Crystal	Symmetry	Method	Result
Ru4ZnP2	Pnma	r²SCAN	nearest neighbours (Ru–P) 2.29 Å; nearest neighbours (Ru–Zn) 2.59 Å
tetragonal HfZr₁₂In₃	P4/mmm	r²SCAN	nearest neighbours (Zr–Zr) 3.14 Å; nearest neighbours (Zr–In) 3.16 Å; nearest neighbours (Hf–Zr) 3.17 Å
tetragonal Zr₂FePt₉	P4/mmm	r²SCAN	nearest neighbours (Fe–Pt) 2.76 Å; nearest neighbours (Pt–Pt) 2.76 Å; nearest neighbours (Zr–Pt) 2.81 Å
orthorhombic BaV(BF₄)F₆	Pnma	r²SCAN	nearest neighbours (B–F) 1.40 Å; nearest neighbours (V–F) 1.74 Å; nearest neighbours (Ba–F) 2.62 Å
Ba2DyTaO6	Fm-3m	r²SCAN	nearest neighbours (Ta–O) 1.99 Å; nearest neighbours (Dy–O) 2.24 Å; nearest neighbours (Ba–O) 2.99 Å
monoclinic In₅Al	Cm	r²SCAN	nearest neighbours (In–Al) 2.96 Å; nearest neighbours (In–In) 3.01 Å
Ba10Ag4Au	R-3m	r²SCAN	nearest neighbours (Ba–Au) 3.37 Å; nearest neighbours (Ba–Ag) 3.50 Å
cubic CuCo₄FeSe₈	F4̄3m	r²SCAN	nearest neighbours (Co–Se) 2.36 Å; nearest neighbours (Fe–Se) 2.37 Å; nearest neighbours (Cu–Se) 2.39 Å
ZnNiFe4O8	R3m	r2SCAN+U	nearest neighbours (Ni–O) 1.97 Å; nearest neighbours (Zn–O) 1.97 Å; nearest neighbours (Fe–O) 2.02 Å
La3ScSb5	P63/mcm	r2SCAN+rVV10	nearest neighbours (Sc–Sb) 2.94 Å; nearest neighbours (Sb–Sb) 3.20 Å; nearest neighbours (La–Sb) 3.24 Å
orthorhombic SrMg₁₀Zn₂	Fmmm	r²SCAN	nearest neighbours (Mg–Zn) 2.85 Å; nearest neighbours (Mg–Mg) 2.88 Å; nearest neighbours (Sr–Mg) 3.57 Å
orthorhombic ordered Sr₁.₅Ca₁.₅Ga₂	Amm2	r²SCAN	nearest neighbours (Ga–Ga) 2.49 Å; nearest neighbours (Ca–Ga) 3.18 Å; nearest neighbours (Sr–Ga) 3.36 Å
LaYNBr3	C2/m	r2SCAN+rVV10	nearest neighbours (Y–N) 2.23 Å; nearest neighbours (La–N) 2.43 Å; nearest neighbours (Y–Br) 2.92 Å; nearest neighbours (La–Br) 3.03 Å
CaSc3	P-6m2	r²SCAN	nearest neighbours (Sc–Sc) 3.22 Å; nearest neighbours (Ca–Ca) 3.40 Å
tetragonal FrCuF₃	P4/mbm	r²SCAN	nearest neighbours (Cu–F) 1.84 Å; nearest neighbours (Fr–F) 3.11 Å
orthorhombic Y₅RuGe₂	Pnma	r²SCAN	nearest neighbours (Y–Ru) 2.68 Å; nearest neighbours (Y–Ge) 3.01 Å
monoclinic Li₂V₂(PO₄)₃	P2₁/c	r2SCAN+U	nearest neighbours (P–O) 1.51 Å; nearest neighbours (V–O) 1.84 Å; nearest neighbours (Li–O) 1.88 Å
orthorhombic ThMoB₄	Cmmm	r²SCAN	nearest neighbours (B–B) 1.73 Å; nearest neighbours (Mo–B) 2.41 Å; nearest neighbours (Th–B) 2.79 Å
monoclinic Zr₂IrSi₂	C2/m	r²SCAN	nearest neighbours (Ir–Si) 2.37 Å; nearest neighbours (Zr–Si) 2.71 Å
rhombohedral Tb₆TcO₁₂	R3̄	r²SCAN	nearest neighbours (Tc–O) 1.94 Å; nearest neighbours (Tb–O) 2.20 Å
hexagonal Hf₃Cu₂In₃	P6̄2m	r²SCAN	nearest neighbours (Hf–Cu) 2.75 Å; nearest neighbours (Cu–In) 2.86 Å
triclinic CrP₂O₇	P1̄	r2SCAN+U	nearest neighbours (P–O) 1.48 Å; nearest neighbours (O–O) 1.49 Å; nearest neighbours (Cr–O) 1.91 Å
La11Ag4Al9	Cmmm	r²SCAN	nearest neighbours (Al–Al) 2.89 Å; nearest neighbours (Ag–Al) 2.96 Å; nearest neighbours (La–Ag) 3.07 Å; nearest neighbours (La–La) 3.18 Å; nearest neighbours (La–Al) 3.28 Å
C3H4N9O3Rb	P-1	r2SCAN+rVV10	nearest neighbours (O–H) 0.98 Å; nearest neighbours (C–H) 1.09 Å; nearest neighbours (O–N) 1.22 Å; nearest neighbours (N–N) 1.31 Å; nearest neighbours (C–N) 1.32 Å; nearest neighbours (Rb–N) 2.88 Å
triclinic C₄H₁₃GaN₂	P1̄	r2SCAN+rVV10	nearest neighbours (N–H) 1.03 Å; nearest neighbours (H–C) 1.09 Å; nearest neighbours (N–N) 1.44 Å; nearest neighbours (Ga–C) 1.96 Å
cubic AuIn₅S₈	F4̄3m	r²SCAN	nearest neighbours (Au–S) 2.47 Å; nearest neighbours (In–S) 2.52 Å
Sr2CeHfAs4	P2/m	r2SCAN+rVV10	nearest neighbours (Hf–As) 2.76 Å; nearest neighbours (Ce–As) 2.89 Å; nearest neighbours (Sr–As) 3.07 Å
monoclinic K₂BiScSe₄	P2/m	r2SCAN+rVV10	nearest neighbours (Sc–Se) 2.75 Å; nearest neighbours (Bi–Se) 2.92 Å; nearest neighbours (K–Se) 3.20 Å
trigonal BaIrV₂O₈	P3̄	r²SCAN	nearest neighbours (V–O) 1.65 Å; nearest neighbours (Ir–O) 1.96 Å; nearest neighbours (Ba–O) 2.91 Å
orthorhombic K₂NiTe₂	Immm	r2SCAN+rVV10	nearest neighbours (Ni–Te) 2.53 Å; nearest neighbours (K–Te) 3.49 Å
monoclinic TaVFe₂Sb₂	Pm	r²SCAN	nearest neighbours (Fe–Sb) 2.48 Å; nearest neighbours (V–Fe) 2.49 Å; nearest neighbours (Ta–Fe) 2.54 Å
orthorhombic MgNb₅Ru₆	Immm	r²SCAN	nearest neighbours (Nb–Ru) 2.65 Å; nearest neighbours (Mg–Ru) 2.69 Å